Crystal; Symmetry; Case; Functional; Remark; Result
fergusonite LaNbO4; C2/c; Nb on La's site; r2SCAN with HSE06 band edges; -; "unpaired-spin count for q = +2 0.00; unpaired-spin count for q = +1 1; unpaired-spin count for q = 0 2; unpaired-spin count for q = -1 3"
GeO; Pca21; F on O's site; r2SCAN+rVV10 with HSE06 band edges; -; "unpaired-spin count for q = +1 0.00; unpaired-spin count for q = 0 1; unpaired-spin count for q = -1 0.00"
ZnO; -; migration of the Al interstitial, charge state +3; DFT-r2SCAN; In r2SCAN a form with the displaced host atom further from the guest, or the host further rearranged, lies up to 0.3 eV below the lowest compact form; "migration energy for two-dimensional diffusion in the (0 0 1) plane 1.61 eV; 3D migration energy E_m (upper bound) 1.67 eV"
Zr5In2C3; R-3m, #166; (10-11) face, Zr-terminated, with C, In, Zr and Zr beneath and, on the other side, In-terminated, with Zr, Zr, C, C and Zr beneath; DFT-r2SCAN; -; "average surface formation energy 1.99 J/m2; average of the principal surface stresses (mean of both faces, tension positive) 1.8 N/m"
monoclinic HfO2; P21/c; Ta on Hf's site; PBE0; -; "charge-state transition level (0/1+) referenced to the VBM 4.95 eV; acceptor ionization energy (1-/0) 5.58 eV"
BaGe5; Imma; (001) surface, ending in Ba over 2 Ge; DFT-r2SCAN; -; displacement of surface barium atoms away from the middle of the slab -0.28 angstrom
LaSb3Te6; P21/m; Mg on La's site; r2SCAN+rVV10 with HSE06 band edges; -; "acceptor ionization energy (1-/0) 0.01 eV; charge-state transition level (1-/0) under the CBM 0.83 eV"
Cu2MgSiTe4; I-42m, #121; (001) face, terminated by a half-occupied layer of Cu, with 2 Te beneath, from the bulk band edges; r2SCAN+rVV10; -; electron affinity χ 3.68 eV